Compound, Symmetry, Case, Theory, Result
AlRhPdZn, F-43m, -, LDA (VWN), average DOS within approximately ±0.2 eV of the Fermi level 0.443 states/eV per atom; average Fermi velocity 5.318 10⁵ m/s
TiTaCu, P4/nmm, at 3 GPa, PBEsol, average DOS within approximately ±0.2 eV of the Fermi level 0.892 states/eV per atom